Calculated properties

| crystal | symmetry | system | method | remark | result |
|---|---|---|---|---|---|
| Sc6NiGa2 | P-62m | neutral Ga-on-Sc antisite (13-fold site), 27-atom cell | DFT-HSE06 | doubtful | total spin magnetic moment of the cell 8.071 μ_B |
| Pb4Sn4Se2Te3S3 | C2/m, #12 | - | r2SCAN+rVV10 | - | cell volume per atom 29 Å³/atom |